{"compound": "α-quartz SiO2(0001) with 9.7 geminal silanols per nm², after adsorbing 5.6 HF per nm²", "system": "1.44 nm² cell", "method": "HSE06//r2SCAN+rVV10", "highest occupied energy level of the slab with respect to vacuum [eV]": -9.00, "absolute conduction band edge energy of the slab (vacuum scale) [eV]": -1.59}
{"compound": "slab of Si(111) whose top-layer atoms are each capped with one H", "system": "etch step (*Si)GeHCl2 + HCl(g) → *SiH + GeHCl3(g) (HCl breaking the last Ge-Si back bond), 1.15 nm² surface cell", "method": "r2SCAN+rVV10", "remark": "its k-points omit Γ, so the gap may be too wide", "energy of the highest occupied state of the initial slab, referenced to vacuum [eV]": -5.54, "E_LUMO (slab, before reaction, vs. vacuum) [eV]": -4.11, "highest occupied eigenvalue of the reacted slab, referenced to the vacuum level, with no gas-phase products present [eV]": -5.05}